Calculated properties

HSE run on m-HfO₂, Ir incorporated on the Hf sublattice (Ir_Hf), charge -2, spin 1/2, about C1 symmetry, nucleus: O with 1 Ir at 1.99 Å and 3 Hf at 2.11 to 2.25 Å, 1.99 Å from the atom with the most spin (remark: this charge is never the stable one) finished: ¹⁷O HFC principal value Aii (lowest in magnitude) = 1.49 MHz, ¹⁷O A-tensor eigenvalue of intermediate magnitude = 4.01 MHz, largest-magnitude principal value of the ¹⁷O hyperfine tensor = -25.8 MHz, core-polarization contribution to the ¹⁷O isotropic hyperfine coupling constant = 5.98 MHz
r2SCAN+rVV10 run on low-cristobalite SiO₂(101) (single-silanol coverage: 4.9 nm⁻²), band of the wag of CH2 bonded to C and Zn (mixed with the rock of CH3 bonded to C; one mode per cell) at the reacting site after the step O-SiMe3* + ZnEt2 → O-ZnEt* + SiMe3Et (earlier: SiMe3(NMe2) binds at O-H and loses NMe2 as HNMe2), 1.6 nm² per periodic cell (remark: the product may have lower forms) finished: relative contribution of the named vibration to the band = 53 %
PBEsol ΔSCF on r2SCAN+rVV10 geometries run on Al₂O₃ (amorphous, bare surface), F atom (bonded to Al of the surface) of reacted CF2 (split into CF (on Al and O) and F (on Al)), adsorbate coverage of 0.90 per nm² (remark: its lab check passed, but had no case like this; one small patch, and a learned potential made the glass; other products may be lower) finished: F 1s binding energy (referenced to the vacuum level of the adsorbate-free surface, calibrated to one measured line) = 690.22 eV